DFT results

Task: estimate the r2SCAN result for Fe4Pd15Sn in P4/mmm.
Answer: Sn 5p orbital occupancy per atom 2.4 and EF-referenced center of mass of the occupied Sn 5p partial DOS -4.31 eV

Task: estimate the r2SCAN result for MgCuGa in P-62m.
Answer: Cu 3d orbital occupancy per atom 9.8, EF-referenced center of mass of the occupied Cu 3d partial DOS -3.51 eV, Ga 4s orbital occupancy per atom 1.5, EF-referenced center of mass of the occupied Ga 4s partial DOS -6.41 eV, Ga 4p orbital occupancy per atom 3.0 and EF-referenced center of mass of the occupied Ga 4p partial DOS -3.26 eV

Task: estimate the r2SCAN+rVV10 result for RbKGeI4 in I4mm.
Answer: Ge 4p orbital occupancy per atom 2.0, I 5p orbital occupancy per atom 5.4 and barycentre of the filled part of the I 5p band referenced to the valence band edge Ev -2.27 eV

Task: estimate the r2SCAN result for Er3Cu4Sn4 in Immm.
Answer: Sn 5p orbital occupancy per atom 3.2 and EF-referenced center of mass of the occupied Sn 5p partial DOS -2.89 eV

Q: What does r2SCAN give for Ag2CoTi2S6 in C2/m?
A: The S 3p orbital occupancy per atom is 4.7 and the barycentre of the filled part of the S 3p band referenced to the valence band edge Ev is -3.63 eV.

Q: What does r2SCAN give for Eu5SiO4Cl6 in C2/c?
A: The O 2p orbital occupancy per atom is 5.0, the barycentre of the filled part of the O 2p band referenced to the valence band edge Ev is -5.88 eV, the Cl 3p orbital occupancy per atom is 5.4 and the barycentre of the filled part of the Cl 3p band referenced to the valence band edge Ev is -5.88 eV.

Task: estimate the r2SCAN+rVV10 result for BaAu2SnSe4 in C222_1.
Answer: Sn 5p orbital occupancy per atom 2.0, Se 4p orbital occupancy per atom 4.7 and barycentre of the filled part of the Se 4p band referenced to the valence band edge Ev -2.97 eV

Q: What does r2SCAN give for La4Cu2Au5 in P2/m?
A: The La 5d orbital occupancy per atom is 2.2, the EF-referenced center of mass of the occupied La 5d partial DOS is -2.64 eV, the La 4f orbital occupancy per atom is 0.2, the EF-referenced center of mass of the occupied La 4f partial DOS is -2.46 eV, the Cu 3d orbital occupancy per atom is 9.7 and the EF-referenced center of mass of the occupied Cu 3d partial DOS is -2.99 eV.